A Va_Hf^{×} center (next to 6 Hf, 1 Sc and 5 Zr) in triclinic Sc3Hf4Zr4 in P-1 (44-atom cell, chemical potentials of the pure elements) was studied in PBEsol, where its formation energy equals 2.2 eV.
A N_i^{×} center in tetragonal SrMg8Zn4 in I4/mmm (52-atom cell, chemical potentials of the pure elements) was studied in r2SCAN, where its formation energy equals -1.6 eV.
Within r2SCAN+rVV10, a Zr_Ru^{×} center in tetragonal Zr2RuGe2 in P4/mbm (30-atom cell, chemical potentials of the pure elements) is found to have a formation energy of 1.8 eV.
A Va_C^{×} center (next to 6 Ta) in tetragonal Zr2Ta3C5 in I4/mmm (50-atom cell, chemical potentials of the pure elements) was studied in PBEsol, where its formation energy equals 0.5 eV.
A Na_i^{×} center in triclinic NaInSb in P1 (36-atom cell, chemical potentials of the pure elements) was studied in r2SCAN (remark: doubtful), where its formation energy equals -0.4 eV.
A Ga_B^{×} center in rhombohedral Ga4BAs5 in R3m (70-atom cell, chemical potentials of the pure elements) was studied in HSE06 (remark: doubtful: it includes the strain energy of another functional's geometry), where its formation energy equals -2.3 eV.
A Va_Ti^{×} center in rhombohedral Ti2Al2Hf2C5 in R-3m (33-atom cell, chemical potentials of the pure elements) was studied in HSE06 (remark: doubtful: it includes the strain energy of another functional's geometry), where its formation energy equals 5.2 eV.
Within MACE-MPA-0 (machine-learned potential), a neutral Ga vacancy (site 3 of 3) in Ga3AlN3P in Pm (32-atom cell, from the pure elements) is found to have a formation energy of 1.6 eV.